formula, space group, case, theory, remark, result
Ni3Sn, P63/mmc, "neutral Ni-on-Sn antisite, 24-atom cell", DFT (PBEsol), -, maximum atom-resolved spin moment 0.499 μ_B
AuLa4LiO8, "Cmmm, No. 65", "Ba-on-La substitution (site 2 of 2), site fraction 1/8", MS2, -, maximum atom-resolved spin moment 0.068 μ_B
MnAs2O6, P-31m, -, r2SCAN meta-GGA, -, maximum atom-resolved spin moment 4.588 μ_B
mawbyite (H2PbFe2As2O10), -, -, DFT (PBE), not the ground state, maximum atom-resolved spin moment 3.803 μ_B
RuCo, "P4/mmm, No. 123", "(110) slab, 7.2 Å thick layer", DFT (PBEsol), doubtful, maximum atom-resolved spin moment 0.952 μ_B
schafarzikite-type NiSb2O4, -, -, PBE+U, not the ground state, maximum atom-resolved spin moment 1.765 μ_B
CrVF6, "R-3, No. 148", -, DFT (PBEsol), -, maximum atom-resolved spin moment 2.907 μ_B; mixing energy relative to VF3 and CrF3 in the R-3c structure 11.18 meV atom⁻¹
VTiHf2O8, "P2/m, No. 10", -, DFT-LDA, -, maximum atom-resolved spin moment 0.976 μ_B